First-principles data

B2AsSb [R3m], +3% uniaxial strain along [1-100]
functional: r²SCAN
energy difference ΔE with respect to the unstrained lattice: 10.64 meV per atom
longitudinal stress in uniaxial tension (+) or compression (−): 7.046 GPa